At the r²SCAN level, R-phase Al₃₀Mg₂₃ shows a mean Mg Bader volume of 7.5 Å³ and a mean Al Bader volume of 27.6 Å³.
According to r²SCAN, La₆Sb₄O₁₂Se₃ (space group Fd3̄m) has a mean La Bader volume of 19.2 Å³, a mean Sb Bader volume of 20.0 Å³, a mean O Bader volume of 13.9 Å³ and a mean Se Bader volume of 34.0 Å³.
According to r2SCAN+U, IrNiCs₂O₆ (space group P3̄m1) has a mean Cs Bader volume of 34.5 Å³, a mean Ni Bader volume of 7.0 Å³, a mean Ir Bader volume of 11.1 Å³ and a mean O Bader volume of 14.8 Å³.
At the r²SCAN level, PtIrRuV (space group Pmmm) shows a mean V Bader volume of 8.8 Å³, a mean Ru Bader volume of 14.0 Å³, a mean Ir Bader volume of 16.3 Å³ and a mean Pt Bader volume of 16.4 Å³.
According to r2SCAN+rVV10, Bi₂CeRb₃Te₆ (space group C2/m) has a mean Rb Bader volume of 30.2 Å³, a mean Ce Bader volume of 23.3 Å³, a mean Bi Bader volume of 26.8 Å³ and a mean Te Bader volume of 49.7 Å³.
At the r²SCAN level, Y2Au2Sn (space group P42/mnm) shows a mean Y Bader volume of 15.5 Å³, a mean Au Bader volume of 27.8 Å³ and a mean Sn Bader volume of 30.2 Å³.
At the r²SCAN level, IrSrRbH₆ (space group F4̄3m) shows a mean Rb Bader volume of 23.7 Å³, a mean Sr Bader volume of 20.6 Å³, a mean Ir Bader volume of 19.6 Å³ and a mean H Bader volume of 10.0 Å³.
According to r²SCAN, SnYS (space group P4/nmm) has a mean Y Bader volume of 15.6 Å³, a mean Sn Bader volume of 28.1 Å³ and a mean S Bader volume of 27.7 Å³.
According to r2SCAN+rVV10, CdBa₂SbP (space group P2₁/m) has a mean Ba Bader volume of 30.6 Å³, a mean Cd Bader volume of 27.4 Å³, a mean Sb Bader volume of 51.8 Å³ and a mean P Bader volume of 36.6 Å³.
According to r²SCAN, Hf₅N₂ (space group C2/c) has a mean Hf Bader volume of 18.4 Å³ and a mean N Bader volume of 11.7 Å³.
At the r²SCAN level, IrMg₂Si₂ (space group P4/mbm) shows a mean Mg Bader volume of 5.8 Å³, a mean Ir Bader volume of 28.4 Å³ and a mean Si Bader volume of 20.2 Å³.
At the r²SCAN level, InFeKH₆ (space group P312) shows a mean K Bader volume of 22.4 Å³, a mean Fe Bader volume of 11.1 Å³, a mean In Bader volume of 18.2 Å³ and a mean H Bader volume of 8.7 Å³.